DFT results

Calculations on NaCu2VSe4 (space group P-42m) with r²SCAN+rVV10 shifted to the HSE06 gap yield a calculated offset of the absorption onset above the band gap of 0.62 eV, a photon energy at which the direct absorption coefficient reaches 10 μm⁻¹ of 2.44 eV, an absorption coefficient at 589 nm from direct transitions of 0.025 per μm and an ideal solar cell efficiency for a 0.5 μm thick absorber with direct absorption only of 12.1 %.

With r²SCAN, we obtain for Ba2CuAg (space group Pmc21) a distance between the nearest copper and silver atoms of 2.75 angstrom, a distance between the nearest barium and copper atoms of 3.35 angstrom and a distance between the nearest barium and silver atoms of 3.36 angstrom.

With r²SCAN, we obtain for rhombohedral Al2Tl3F9 (space group R-3c, no. 167) a 2p-projected electron count per F site in the occupied bands of 5.7 and an occupied F 2p band center relative to the valence band maximum of -2.75 eV.

With r²SCAN+rVV10 shifted to the HSE06 gap, we obtain for Rb2NaInSb2 (space group Ibam) an index of refraction for a-polarized light (589 nm) of 3.64, a RI at 589 nm (along b) of 3.33 and a refractive index n in the crystallographic c direction at λ = 589 nm of 3.58.

Calculations on rhombohedral AmLi8O6 (space group R-3, no. 148) with r²SCAN shifted to the HSE06 gap yield a n_∞ of 1.80, a high-frequency relative permittivity of 3.24, a n(589 nm) of 1.84, a static electronic birefringence of 0.066, a Δn(589 nm) of 0.084 and a photon energy at which the direct absorption coefficient reaches 1 μm⁻¹ of 2.71 eV.

Calculations on Nb2Sn2O7 pyrochlore with r²SCAN yield a 2p-projected electron count per O site in the occupied bands of 4.9 and an occupied O 2p band center relative to the valence band maximum of -4.47 eV.

With r²SCAN, we obtain for orthorhombic Pb3Pt2RhLaCa2 (space group Amm2, no. 38) a free-carrier plasma energy without interband screening of 3.04 eV, a minimum Drude plasma frequency over polarization directions of 2.84 eV, a position of the lowest plasmon resonance of 13.09 eV, an α_s (opaque sample) of 47 %, a T_vis of a 10 nm film of 24 % and a hyperbolic window width of 0.00 eV.

Calculations on CuSc2NpO8 (space group C2/m) with r²SCAN (remark: Its Cu is formally divalent, but has no moment here. Opposed spins weren't tried, and may lie lower and have a far wider gap, so this state and its values may be false) yield a m_h* (∥ b) of 1.9 m0, a hole mass 9° off [101] of 2.7 m0 and a hole mass 5° off [10−1] of 8.4 m0.

With r²SCAN, we obtain for cubic Tl3Nd (space group Pm-3m, no. 221) a R at λ = 450 nm of 59 %, a R at λ = 550 nm of 71 %, a R at λ = 633 nm of 72 % and a R at λ = 650 nm of 71 %.

Calculations on Y2P4O13 (space group C2221) with r²SCAN yield a ratio of bulk to shear moduli (K/G) of 2.09, a compressional wave velocity of 6.21 km s⁻¹, a shear wave velocity of 3.35 km s⁻¹, a Debye-averaged speed of sound of 3.74 km s⁻¹, a Debye temp. of 465 K and a minimum lattice thermal conductivity of 1.2 W/mK.

Calculations on Ti6C3N2 (space group C2/m) with r²SCAN (remark: metallic, and in good metals electrons carry most of the heat) yield an electronic contribution to the thermal conductivity at 300 K (Wiedemann–Franz law) of 37 W/mK, a ratio of bulk to shear moduli (K/G) of 1.34, a compressional wave velocity of 9.62 km s⁻¹, a shear wave velocity of 5.89 km s⁻¹, a Debye-averaged speed of sound of 6.50 km s⁻¹, a Debye temp. of 877 K and a minimum lattice thermal conductivity of 2.4 W/mK.

With r²SCAN, we obtain for tetragonal Ru2ScSi2 (space group I4/mmm, no. 139) a 3d-projected electron count per Sc site in the occupied bands of 1.6, an E_F-referenced center of mass of the occupied Sc 3d partial DOS of -2.10 eV, a 4d-projected electron count per Ru site in the occupied bands of 7.6, an E_F-referenced center of mass of the occupied Ru 4d partial DOS of -2.54 eV, a 3p-projected electron count per Si site in the occupied bands of 2.8 and an E_F-referenced center of mass of the occupied Si 3p partial DOS of -3.71 eV.

With r²SCAN, we obtain for orthorhombic CrN (chromium mononitride) (space group Immm, no. 71) an average volume of chromium atoms by Bader partitioning of 7.6 Å3 and an average volume of nitrogen atoms by Bader partitioning of 10.2 Å3.

With r²SCAN+U, we obtain for triclinic CrNa4O4 (space group P-1, no. 2) an average volume per atom of 13 Å3/atom.

With r²SCAN, we obtain for recoil-free γ-ray resonance absorption by iridium-193 in tetragonal AlIr2NbSr (space group I-4m2, no. 119) an isomer shift at Ir nuclei with respect to a metallic Ir absorber of 2.19 mm/s.

Calculations on monoclinic Cu2Pt5Pd4 (space group C2/m, no. 12) with r²SCAN yield an average volume of palladium atoms by Bader partitioning of 14.3 Å3, an average volume of platinum atoms by Bader partitioning of 16.2 Å3 and an average volume of copper atoms by Bader partitioning of 10.6 Å3.

Calculations on tetragonal PuP2S6 (space group P42/m, no. 84) with r²SCAN+rVV10 shifted to the HSE06 gap yield a n_∞ of 2.57, a high-frequency relative permittivity of 6.61, a n(589 nm) of 2.33, a static electronic birefringence of 0.296, a Δn(589 nm) of 0.800 and a photon energy at which the direct absorption coefficient reaches 1 μm⁻¹ of 1.40 eV.

Calculations on monoclinic AlInTl2Se4 (space group C2, no. 5) with r²SCAN+rVV10 yield a 6s-projected electron count per Tl site in the occupied bands of 1.9, an occupied Tl 6s band center relative to the valence band maximum of -4.26 eV, a 6p-projected electron count per Tl site in the occupied bands of 0.9, a 5s-projected electron count per In site in the occupied bands of 1.0, an occupied In 5s band center relative to the valence band maximum of -5.97 eV and a 5p-projected electron count per In site in the occupied bands of 1.6.

Calculations on orthorhombic In2PtPd6 (space group Fmmm, no. 69) with r²SCAN yield a real part of the relative permittivity at 633 nm of -9.0 and an ε″(633 nm) of 16.

Calculations on tetragonal BiNi2LaAs (space group P4/nmm, no. 129) with r²SCAN yield a density of electronic states at ε_F of 0.39 per eV per atom.

With r²SCAN, we obtain for tetragonal CdBaPF (space group P4/nmm, no. 129) a P-site V_zz of 0.33 ×10²¹ V/m², an EFG asymmetry parameter η at the P site of 0.00, a F-site V_zz of 0.35 ×10²¹ V/m² and an EFG asymmetry parameter η at the F site of 0.00.

Calculations on Sc3NiAl3Si2 (space group P-62m) with r²SCAN yield a calculated band gap E_g of 0.0 eV.

With r²SCAN, we obtain for orthorhombic AlZn2Ti2 (space group Cmmm, no. 65) a C44 of 42.4 GPa, a C55 of 89.7 GPa and a C66 of 102 GPa.

Calculations on tetragonal PdCrTi2 (space group P4/mmm, no. 123) with r²SCAN yield a Curie temperature T_C of 460 K, a mean-field ordering temperature of 681 K, a Curie–Weiss θ of 681 K and a spin-wave bandwidth of 429 meV.

Calculations on tetragonal Bi2TmO4Cl (space group P4/mmm, no. 123) with HSE06 (remark: 4f levels left out) yield a calculated band gap E_g of 2.5 eV.

Calculations on V4Fe5Ga (space group P4/mmm) with r²SCAN yield a rigidity modulus of 92.4 GPa, a Young's modulus of 218 GPa, a Poisson ratio (ν) of 0.18, a calculated density of 7.37 g/cm³, a bulk modulus (K) of 114 GPa and an A_U of 0.11.

With HSE06, we obtain for monoclinic CaCr3P4O14 (space group P21/c, no. 14) a calculated band gap E_g of 3.6 eV.

Calculations on K2Pa2Se5 (space group Cmce) with r²SCAN+rVV10 yield a ⟨q_Bader⟩(K) of 0.80 e, a ⟨q_Bader⟩(Pa) of 2.02 e and a ⟨q_Bader⟩(Se) of -1.13 e.

With HSE06, we obtain for Fe5O2F8 (space group P21/c) a max abs(m) in Fe atomic spheres of 3.91 μ_B and a max abs(m) in O atomic spheres of 0.15 μ_B.

With r²SCAN+rVV10, we obtain for cubic DySb (dysprosium antimonide) (space group Pm-3m, no. 221) a wavelength of the reflectance dip of 660 nm and a reflectance at the local minimum of the reflection spectrum of 25 %.

Calculations on TiTa2W8 (space group C2/m) with r²SCAN yield an interband imaginary permittivity ε″ at 3 eV of 19 and an interband imaginary permittivity ε″ at 5 eV of 19.

Calculations on tetragonal PbRb (space group I41/acd, no. 142) with r²SCAN yield a C11 of 18.1 GPa, a C12 of 8.3 GPa, a C13 of 7.2 GPa, a C33 of 23.5 GPa, a C44 of 7.6 GPa and a C66 of 8.0 GPa.